DFT results

ferroelectric o-phase (Pca21) HfO2 (111) layer between two grounded Ru (0001) contacts, 6 cation planes thick, hcp Ru strained to fit the film, abrupt single-domain model, polarization counted from cubic fluorite, with 1/2 O removed for each outermost cation at its top interface by LDA on r2SCAN+rVV10 geometries (remark: not checked against measurements) → ferroelectric modulation of the two-interface mean electron barrier (P↑ minus P↓) -0.18 eV, net energy change on reversing the polarization from down to up -0.10 J/m2